Within DFT-r2SCAN, Cl on Al's site near Al on Ti's site in titanium trialuminide [I4/mmm, #139] (D022 structure) (remark: not checked against measurements) is found to have a formation energy relative to that of off-center Cl on Ti's site of -0.16 eV.